DFT results

r2SCAN+rVV10 predicts that Li2CaSiO4 in I-42m has an asymmetry η of the gradient at Li of 0.00 and a quadrupole coupling of ⁷Li of 0.286 MHz.